DFT results

At the r²SCAN+rVV10 level, Cr2Ta2O11 (R-3m) shows a ratio of bulk to shear moduli (K/G) of 1.24, a longitudinal sound velocity vL of 4.45 km/s, a shear sound velocity of 2.77 km/s, a Debye sound velocity vD of 3.06 km/s, a characteristic Debye temperature Θ of 378 K and a κ_min of 0.96 W/(m·K). At the r²SCAN level, Ti3Ir2Sn3 (P-62m) (remark: metallic, and in good metals electrons carry most of the heat) shows a ratio of bulk to shear moduli (K/G) of 2.10, a longitudinal sound velocity vL of 4.87 km/s, a shear sound velocity of 2.63 km/s, a Debye sound velocity vD of 2.93 km/s, a characteristic Debye temperature Θ of 334 K and a κ_min of 0.83 W/(m·K). According to r²SCAN, tetragonal V3WCr4 (P4/mmm, tetragonal) (remark: metallic, and in good metals electrons carry most of the heat) has a ratio of bulk to shear moduli (K/G) of 2.13, a longitudinal sound velocity vL of 5.61 km/s, a shear sound velocity of 3.01 km/s, a Debye sound velocity vD of 3.36 km/s, a characteristic Debye temperature Θ of 427 K and a κ_min of 1.2 W/(m·K). According to r²SCAN+rVV10, rhombohedral ordered Hg0.5Cd0.5Se0.5S0.5 (R3m, rhombohedral) has a ratio of bulk to shear moduli (K/G) of 4.14, a longitudinal sound velocity vL of 3.42 km/s, a shear sound velocity of 1.46 km/s, a Debye sound velocity vD of 1.65 km/s, a characteristic Debye temperature Θ of 164 K and a κ_min of 0.39 W/(m·K). At the r²SCAN level, orthorhombic Ag5Al7 (Pmm2, orthorhombic) (remark: metallic, and in good metals electrons carry most of the heat) shows a ratio of bulk to shear moduli (K/G) of 3.34, a longitudinal sound velocity vL of 4.78 km/s, a shear sound velocity of 2.21 km/s, a Debye sound velocity vD of 2.49 km/s, a characteristic Debye temperature Θ of 292 K and a κ_min of 0.79 W/(m·K). According to r²SCAN, tetragonal Ti2Ni2In (P4_2/mnm, tetragonal) (remark: metallic, and in good metals electrons carry most of the heat) has a ratio of bulk to shear moduli (K/G) of 2.36, a longitudinal sound velocity vL of 5.64 km/s, a shear sound velocity of 2.93 km/s, a Debye sound velocity vD of 3.28 km/s, a characteristic Debye temperature Θ of 399 K and a κ_min of 1.1 W/(m·K). At the r²SCAN level, tetragonal HfZr2Au (P4/mmm, tetragonal) (remark: metallic, and in good metals electrons carry most of the heat) shows a ratio of bulk to shear moduli (K/G) of 2.31, a longitudinal sound velocity vL of 4.16 km/s, a shear sound velocity of 2.18 km/s, a Debye sound velocity vD of 2.44 km/s, a characteristic Debye temperature Θ of 262 K and a κ_min of 0.62 W/(m·K). At the r²SCAN level, ScMgGe2 (P4/mmm) (remark: metallic, and in good metals electrons carry most of the heat) shows a ratio of bulk to shear moduli (K/G) of 3.14, a longitudinal sound velocity vL of 4.76 km/s, a shear sound velocity of 2.25 km/s, a Debye sound velocity vD of 2.53 km/s, a characteristic Debye temperature Θ of 285 K and a κ_min of 0.74 W/(m·K). According to r²SCAN+rVV10, triclinic C7H5AlCl2O2 (P-1, triclinic) has a ratio of bulk to shear moduli (K/G) of 3.16, a longitudinal sound velocity vL of 3.07 km/s, a shear sound velocity of 1.45 km/s, a Debye sound velocity vD of 1.63 km/s, a characteristic Debye temperature Θ of 207 K and a κ_min of 0.60 W/(m·K). According to r²SCAN+U, K2Co(SO4)2·6H2O (P21/c) has a ratio of bulk to shear moduli (K/G) of 2.45, a longitudinal sound velocity vL of 4.39 km/s, a shear sound velocity of 2.26 km/s, a Debye sound velocity vD of 2.53 km/s, a characteristic Debye temperature Θ of 344 K and a κ_min of 1.0 W/(m·K). According to r²SCAN, tetragonal Cs4K2CuSi2O8 (P4_2/mnm, tetragonal) has a ratio of bulk to shear moduli (K/G) of 2.49, a longitudinal sound velocity vL of 3.85 km/s, a shear sound velocity of 1.97 km/s, a Debye sound velocity vD of 2.21 km/s, a characteristic Debye temperature Θ of 243 K and a κ_min of 0.59 W/(m·K). At the r²SCAN+rVV10 level, triclinic SbH3SO4F6 (P-1, triclinic) shows a ratio of bulk to shear moduli (K/G) of 1.69, a longitudinal sound velocity vL of 2.91 km/s, a shear sound velocity of 1.67 km/s, a Debye sound velocity vD of 1.86 km/s, a characteristic Debye temperature Θ of 245 K and a κ_min of 0.68 W/(m·K). According to r²SCAN, tetragonal La2RhPd3Si4 (P-4m2, tetragonal) (remark: metallic, and in good metals electrons carry most of the heat) has a ratio of bulk to shear moduli (K/G) of 2.88, a longitudinal sound velocity vL of 5.07 km/s, a shear sound velocity of 2.47 km/s, a Debye sound velocity vD of 2.78 km/s, a characteristic Debye temperature Θ of 315 K and a κ_min of 0.81 W/(m·K). At the r²SCAN level, cubic Cu13Ge3WS16 (P-43n, cubic) (remark: metallic, and in good metals electrons carry most of the heat) shows a ratio of bulk to shear moduli (K/G) of 2.26, a longitudinal sound velocity vL of 5.08 km/s, a shear sound velocity of 2.68 km/s, a Debye sound velocity vD of 2.99 km/s, a characteristic Debye temperature Θ of 341 K and a κ_min of 0.85 W/(m·K). According to r²SCAN, tetragonal La5YMg4 (P4/mmm, tetragonal) (remark: metallic, and in good metals electrons carry most of the heat) has a ratio of bulk to shear moduli (K/G) of 1.69, a longitudinal sound velocity vL of 3.65 km/s, a shear sound velocity of 2.10 km/s, a Debye sound velocity vD of 2.33 km/s, a characteristic Debye temperature Θ of 218 K and a κ_min of 0.43 W/(m·K). At the r²SCAN level, monoclinic strontium metatantalate (SrTa2O6) (C2/m, monoclinic) shows a ratio of bulk to shear moduli (K/G) of 1.96, a longitudinal sound velocity vL of 5.00 km/s, a shear sound velocity of 2.75 km/s, a Debye sound velocity vD of 3.07 km/s, a characteristic Debye temperature Θ of 373 K and a κ_min of 0.97 W/(m·K).